DFT results

* Hf4GaSi in I422: HISS density of states within about 0.2 eV of the Fermi level 0.402 states/eV per atom
* MoRhCu4 in F-43m: SOGGA volume 12.1 Å³ per atom
* orthorhombic Y₂Ir₂Li in Immm: HSE06 formation energy -0.74 eV per atom
* HfZr2PbO8 in I-42m, at 2.5 GPa: r²SCAN calculated band gap 2.70 eV
* TaVSi in Imma: r²SCAN formation energy -0.51 eV per atom
* tetragonal Zr₄GeSi in I422: PET-OMat-S (machine-learned potential) volume 19.8 Å³ per atom
* velikite (Cu₂HgSnS₄), -2% uniaxial strain along [110]: r²SCAN energy relative to the unstrained cell 1.967 meV/atom, uniaxial stress, positive in tension -1.472 GPa
* Zr2Ti3MoC6 in P4/mmm: r²SCAN calculated band gap 0.00 eV
* Ta3VSn4 in Amm2: r²SCAN formation energy 0.07 eV per atom
* cubic CdRuPdIn in F-43m: PBEsol+DMFT largest lasting moment of a d shell in the paramagnet 0.191 μB, largest instantaneous moment of a d shell 1.449 μB, mass enhancement of the quasiparticles 1.301
* trigonal HfVI₆ in P-31m: PET-OMat-S+D3(BJ) (machine-learned potential) (remark: not the ground state; without LO-TO splitting) highest zone-center phonon 210 cm⁻¹
* trigonal Ba₃SrNb₂O₉ in P-3m1, +2.4% biaxial strain in the (0001) plane: r²SCAN lattice constant a 6.100 Å, lattice constant c 7.424 Å, density 5.756 g/cm³, mean distance to the nearest neighbour 2.189 Å, shortest distance from Nb to its first shell of neighbours 1.901 Å, longest distance from Nb to its first shell of neighbours 1.901 Å